## oxygen grain boundary diffusion in fcc copper at the Σ9 (114)[1-10] symmetric tilt GB
RPBE results
remark: the same calculation in r2SCAN missed its lab check
migration barrier of the interstitial O (along [1-10]): 0.37 eV
migration barrier of the interstitial O (along [22-1]): 0.90 eV